Q: What does r²SCAN on a learned potential's geometries give for an extra N atom in amorphous TiN (mean over cells) (remark: a learned potential made the glass; too high, as those sites weren't relaxed in DFT)?
A: The median energy of its other sites above the most stable is 3.81 eV.

Q: What does r²SCAN on a learned potential's geometries give for an additional Ar atom in a-TiN (average over structural realizations) (remark: a learned potential made the glass; too high, as those sites weren't relaxed in DFT)?
A: The median energy of its other sites above the most stable is 5.12 eV.

Q: What does r²SCAN on a learned potential's geometries give for an additional O atom in a-Hf$_{41}$Si$_{11}$N$_{48}$ (average over structural realizations) (remark: a learned potential made the glass; too high, as those sites weren't relaxed in DFT)?
A: The median energy of its other sites above the most stable is 3.14 eV.

Q: What does r²SCAN on a learned potential's geometries give for an additional Cl atom in a-Ta$_{50}$C$_{25}$N$_{25}$ (average over structural realizations) (remark: a learned potential made the glass; too high, as those sites weren't relaxed in DFT)?
A: The median energy of its other sites above the most stable is 4.17 eV.